- 4H-CSi, B-on-Si substitution ($\mathrm{B_{Si}}$), 4H phase, 1×10²⁰ cm⁻³ defects on Si h sites, charge state -1, without free-carrier scattering, orientationally averaged: HSE06 (partly with r2SCAN force constants) + T-matrix and Boltzmann transport (remark: the same calculation in r2SCAN missed its lab check on dopants that give free carriers) κ$_L$ (300 K, defect mass perturbation only) 403 W/m·K